DFT results

crystal; space group; system; theory; atomic volume [A^3/atom]
InAu2Sb; R-3m; +2.4% uniaxial strain along [1-100]; GGA-PBEsol; 22.2
tetragonal GaCuLa2Sb; P4/mmm; -; r²SCAN; 28.1
CsCl-type titanium monoaluminide; -; -; r²SCAN; 16.0
Ti2Mo2Se5Te3; P3m1; +2% biaxial strain in the (0001) plane; vdW-DF-cx; 23.7
trigonal GaBAs2; P3m1; -; TM; 17.7
orthorhombic Pb2GeSn; Pmm2; at 1.5 GPa; r2SCAN+rVV10+SOC; 33.4
tetragonal SnIn; I41/amd; -; SOGGA; 25.5
orthorhombic InTi3O; Cmmm; -; DFT-LDA; 14.4
Cu2Al7; P-31m; -; GGA-PBEsol; 14.9
orthorhombic MoWSiN; Pmm2; -; r2SCAN+D3(BJ)-ATM; 12.7
orthorhombic Ag2Au5Cd; Immm; -; MACE-MPA-0 (machine-learned potential); 18.3
tetragonal Rb2SBr4; I4/mmm; -; GGA-PBEsol; 36.5
orthorhombic Ga2AlMo3Sb3; Fmm2; -; PET-OMAD-S (machine-learned potential); 16.9
rhombohedral Ga5N2As2Sb; R3m; -1% biaxial strain in the (0001) plane; HSE12s; 18.6
tetragonal SnHgCu2S4; I-42m; +2% uniaxial strain along [110]; GGA-PBEsol; 21.0
CdHg2S3; I-4m2; -; DFT-LDA; 24.4